| Formula | Space group | Case | Method | Remark | Result |
|---|---|---|---|---|---|
| ZnMgGeSe4 | I-4, tetragonal | on the lattice of ZnCdGeSe4 | DFT (r2SCAN) | without LO-TO splitting | top zone-centre optical mode 280 cm^-1 |
| Nb5MoN6 | P-62m, hexagonal | - | HSEsol | - | calculated bandgap 0.00 eV |
| RuPbTeO6 | P312, trigonal | at 10 GPa | DFT (PBEsol) | - | magnetic moment per atom 0.18 μB/atom |
| Ba2Pt3 | P-3m1 | - | PET-OMat-S (machine-learned potential) | - | ΔH_f -0.53 eV per atom |
| Ba2NaKBr6 | R3, rhombohedral | +1.5% biaxial strain in the (0001) plane, other dimensions held | r²SCAN+SOC | - | energy relative to the unstrained structure 2.020 meV/atom; average in-plane normal stress (+ tensile, − compressive) 0.528 GPa |
| MnSnN2 | I-42d | - | PET-OMat-S (machine-learned potential) | not the ground state | mean atomic volume 14.5 A^3/atom |
| CoBaF6 | R-3m, rhombohedral | - | PBEsol+SOC | - | density of states N(E) averaged over approximately E_F ± 0.2 eV 0.827 states/eV per atom; maximum local spin moment 0.764 μB; largest orbital moment magnitude on any atom 0.233 μB |
| Al3Zr5HfN3 | Cm, monoclinic | - | r²SCAN+rVV10+SOC | - | mean atomic volume 16.2 A^3/atom |
| AuCu6Zn | P4/mmm | - | DFT (PBEsol) | - | incompressibility 162 GPa |
| Al4CuIr3 | P4/mmm, tetragonal | - | r²SCAN+SOC | - | ΔH_f -0.81 eV per atom |
| Zr2Ta5NbO12 | P1 | - | DFT (PBEsol) | - | ΔH_f -2.70 eV per atom |
| SnCdPb2Se4 | R3m, rhombohedral | - | hybrid DFT (HSE06) | - | calculated minimum direct band gap 0.566 eV |
| NiRhSi4 | R-3m, rhombohedral | - | hybrid DFT (HSE06) | without LO-TO splitting | top zone-centre optical mode 385 cm^-1 |
| HgPb3Se2Te2 | R-3m, rhombohedral | - | BEEF-vdW | - | CBM effective mass 0.17 m0 |
| SrMgAu2Zn2 | P-3m1 | - | DFT (PBEsol) | - | stiffness matrix element C33 75.96 GPa; stiffness matrix element C44 19.96 GPa; isotropic Poisson ratio (VRH) 0.315; longitudinal wave velocity of the polycrystalline aggregate 3.458 km s⁻¹; aggregate shear-wave velocity V_S 1.796 km s⁻¹; Debye temperature derived from elastic moduli 218.5 K |
| SrIn4AgPd2 | Immm | - | DFT (PBEsol) | - | Debye temperature derived from elastic moduli 220.1 K |
| Bi2SrBaS5 | Cm, monoclinic | - | DFT (r2SCAN) | - | calculated bandgap 1.71 eV |
| BaAgBiSe3 | P21/m | - | MACE-MPA-0+D3(BJ) (machine-learned potential) | - | mean atomic volume 28.4 A^3/atom |
| InGaSeS | Pm | - | DFT (r2SCAN) | doubtful | static k value 14.0 |
| H5NBr2 | Imm2, orthorhombic | at 6 GPa | HSE06+D3 | - | length of lattice vector a 5.422 Å; unit cell dimension b 5.449 Å; unit-cell edge length c 6.791 Å; crystal density 2.961 g/cc; average nearest-neighbour interatomic distance 1.263 Å; minimum distance from Br to its nearest neighbors 1.478 Å |
| TiCoSi | P4/nmm | - | DFT (PBEsol) | - | incompressibility 184 GPa |
| MoV5 | C2/m, monoclinic | - | DFT (PBEsol) | - | lowest ω_opt(Γ) (< 0 if imaginary) 180.0 cm^-1 |
| TiSSe | P3m1, trigonal | - | r²SCAN+D3(BJ) | - | crystal density 4.307 g/cc; average nearest-neighbour interatomic distance 2.472 Å; length of lattice vector a 3.465 Å; unit-cell edge length c 17.68 Å; mean Ti-site bond distance (CN = 6) 2.481 Å |
| B2Al2PAs3 | Cm, monoclinic | - | DFT (LDA) | doubtful: it includes the strain energy of another functional's geometry | ΔH_f -0.07 eV per atom |
| ZnPt2ScLa | I-4m2, tetragonal | +3% biaxial strain in the (001) plane, other dimensions held | r²SCAN+SOC | - | density of states N(E) averaged over approximately E_F ± 0.2 eV 0.688 states/eV per atom; energy relative to the unstrained structure 24.82 meV/atom; average in-plane normal stress (+ tensile, − compressive) 5.910 GPa |
| AlLuLa2O6 | R-3, rhombohedral | - | DFT (PBEsol) | - | static k value 33.5 |
| BiSrLi | P4/nmm, tetragonal | - | SOGGA | - | m_h* (harmonic average over directions) 0.142 m0 |
| In3Cu3Au2AgY3 | Imm2, orthorhombic | - | DFT (PBEsol) | - | ΔH_f -0.48 eV per atom |
| W3Ta | Immm, orthorhombic | - | PET-OMAD-S (machine-learned potential) | - | mean atomic volume 16.1 A^3/atom |
| Al2Ga2PSb2As | C2, monoclinic | - | DFT (r2SCAN) | doubtful | CBM effective mass 0.14 m0 |
| HgPb6S6Se | R3m, rhombohedral | - | DFT (LDA) | - | CBM effective mass 0.16 m0 |
| Ga2Se2S | Cm | -4.5% biaxial strain in the (100) plane | rVV10 | - | mean atomic volume 23.0 A^3/atom |